{"formula": "a free-standing (100) film of 8 cation layers cut from tetragonal (P42/nmc) ZrO2", "case": "indexed on a 3.6 × 3.6 × 5.2 Å cell, 1×2 cell, bare", "xc": "r²SCAN+rVV10", "remark": "this method missed its lab check; it may have no barrier to the lower form; only metastable", "change from the bulk in the spacing between cation layers 7 and 8 (counted from the face with the higher vacuum level) [%]": -23.7}